Simulation summary

## TiN(111)–amorphous HfO2–TiN(111) junction with O added at an areal density of 5.2 nm⁻², Hf atom (bonded to 6 O at 2.08 to 2.22 Å; 2.9 Å into the amorphous HfO2 from the electrode's outer plane) in a stack
r²SCAN ΔSCF results
remark: atoms' shifts narrowly missed their lab check; one small model of the interface; the stack has a lower, rebuilt form; a final state screened by an electron from the metal, up to 1 eV under the poorly screened one; the oxide's binding energies are probably too high
difference of the Hf 4f binding energy from that of gaseous HfF4 (the solid's counted from the Fermi level, and the gas's from the vacuum level): -8.23 eV

## monoclinic HfO2(010) between Mo(110) electrodes with 5.6 more O per nm², Hf atom (bonded to 6 O at 2.02 to 2.21 Å and 1 H at 2.15 Å; bonded to the added H; 3.2 Å into the monoclinic HfO2(010) from the electrode's outer plane) at H on O's site (1.8 Å into the monoclinic HfO2(010) from the electrode's outer plane) in a stack
r²SCAN ΔSCF results
remark: atoms' shifts narrowly missed their lab check; one small model of the interface; a final state screened by an electron from the metal, up to 1 eV under the poorly screened one; the oxide's binding energies are probably too high
difference of the Hf 4f binding energy from that of gaseous HfF4 (the solid's counted from the Fermi level, and the gas's from the vacuum level): -8.71 eV

## orthorhombic Hf0.5Zr0.5O2 slab between the (111) surfaces of two TiN electrodes, with a further 5.6 O atoms per square nanometre, Hf atom (bonded to 6 O at 2.05 to 2.40 Å and 1 N at 2.09 Å; 2.1 Å from the defect's centre; 2.8 Å into the orthorhombic Hf0.5Zr0.5O2 from the electrode's outer plane that the polarization points towards) at an O vacancy (1.5 Å outside the electrode's outer plane that the polarization points towards) in a stack
LAK ΔSCF on r²SCAN geometries results
remark: atoms' shifts narrowly missed their lab check; one small model of the interface; the oxide has a head-to-head domain wall; includes a wider rearrangement of the stack; atoms move off their sites; a final state screened by an electron from the metal, up to 1 eV under the poorly screened one; the oxide's binding energies are probably too high
difference of the Hf 4f binding energy from that of gaseous HfF4 (the solid's counted from the Fermi level, and the gas's from the vacuum level): -8.49 eV